DFT results

## ordered VTa0.5Nb0.5O4 in Pm, #6, non-spin-polarized
r2SCAN+rVV10 results
remark: doubtful: it includes the strain energy of another functional's geometry
energy relative to the ferromagnetically initialized configuration: 681.6 meV per V atom

## Mg2VO4 in Fd-3m, no spin
LAK results
remark: doubtful: it includes the strain energy of another functional's geometry
energy relative to the ferromagnetically initialized configuration: 499.1 meV per V atom

## TaVO4 in P-421m, no spin
DFT-LDA results
remark: doubtful: it includes the strain energy of another functional's geometry
energy relative to the ferromagnetically initialized configuration: 273.1 meV per V atom

## barium vanadium selenide BaVSe3 in P6_3/mmc, #194, magnetic moments reversed on every other (0001) plane
optB88-vdW results
remark: doubtful: it includes the strain energy of another functional's geometry
energy relative to the ferromagnetically initialized configuration: 46.88 meV per V atom

## indium vanadium telluride InVTe4 in P2_1/m, #11, non-spin-polarized
DFT-LDA results
remark: doubtful: it includes the strain energy of another functional's geometry
energy relative to the ferromagnetically initialized configuration: 3.10 meV per V atom

## aluminum vanadium arsenide Al3V2As3 in R32, #155, non-spin-polarized
DFT (PBE) results
remark: doubtful: it includes the strain energy of another functional's geometry
energy relative to the ferromagnetically initialized configuration: 94.06 meV per V atom

## sodium lanthanum vanadium oxide NaLaVO4 in I4mm, #107, non-spin-polarized
rSCAN results
remark: doubtful: it includes the strain energy of another functional's geometry
energy relative to the ferromagnetically initialized configuration: 140.7 meV per V atom

## vanadium silver oxide V2AgO4 in I4_1/amd, #141, non-spin-polarized
DFT (PBE) results
energy relative to the ferromagnetically initialized configuration: 262.9 meV per V atom

## indium vanadium selenide InVSe4 in P2_1/c, #14, magnetic moments reversed on every other (001) plane
r2SCAN meta-GGA results
remark: doubtful: it includes the strain energy of another functional's geometry
energy relative to the ferromagnetically initialized configuration: 187.0 meV per V atom

## V-Ga-Sn compound V6GaSn in Pm-3, #200, non-spin-polarized
PW91 results
remark: doubtful: it includes the strain energy of another functional's geometry
energy relative to the ferromagnetically initialized configuration: 4.29 meV per V atom

## tungsten vanadium oxide WVO4 in P2_1/c, #14, non-spin-polarized
r2SCAN meta-GGA results
remark: doubtful: it includes the strain energy of another functional's geometry
energy relative to the ferromagnetically initialized configuration: 567.3 meV per V atom

## lithium vanadium fluoride LiVF4 in I4_1/a, #88, non-spin-polarized
r2SCAN meta-GGA results
remark: doubtful: it includes the strain energy of another functional's geometry
energy relative to the ferromagnetically initialized configuration: 1697 meV per V atom

## tantalum vanadium oxide Ta2VO6 in P4_2/mnm, #136, non-spin-polarized
r2SCAN0 results
remark: doubtful: it includes the strain energy of another functional's geometry
energy relative to the ferromagnetically initialized configuration: 2494 meV per V atom

## HfVO4 in Pc, spins alternating (001) planes
r2SCAN meta-GGA results
remark: doubtful: it includes the strain energy of another functional's geometry
energy relative to the ferromagnetically initialized configuration: -7.40 meV per V atom

## WVSe2Te2 in P-6m2, no spin
rev-vdW-DF2 results
energy relative to the ferromagnetically initialized configuration: 28.50 meV per V atom

## calcite-type VBO3 in R-3c, spins alternating (0001) planes
AM05 results
remark: doubtful: it includes the strain energy of another functional's geometry
energy relative to the ferromagnetically initialized configuration: 201.7 meV per V atom

## Hf2VN3 in Immm, spins alternating (001) planes
r2SCAN meta-GGA results
remark: doubtful: it includes the strain energy of another functional's geometry
energy relative to the ferromagnetically initialized configuration: 66.30 meV per V atom

## Tl2VCS in P-6m2, #187, magnetic moments reversed on every other (10-11) plane
DFT-LDA results
energy relative to the ferromagnetically initialized configuration: 9.65 meV per V atom